formula; space group; case; functional; volume per atom [Å3/atom]
MgSr2Zn; Fm-3m; -; WC; 31
CuHfTi; I4mm, tetragonal; under uniaxial strain of -3% in the [100] direction; PET-OMat-S (machine-learned potential); 17
NbTa8Zr; P-1, triclinic; -; DFT-PBEsol; 18
BiLiO6Sc2; R3, rhombohedral; -; MACE-MPA-0+D3(BJ) (machine-learned potential); 12
AlAsIn2Sb2; I-4m2, tetragonal; -; DFT-r2SCAN; 31
C2SiTi; R3m, rhombohedral; at a pressure of 3 GPa; r2SCAN-L; 12
stannite Ag2S4SiZn; -; -; vdW-DF2; 23
AlC2Mo2Ti; P6_3/mmc, hexagonal; -; DFT (LDA); 12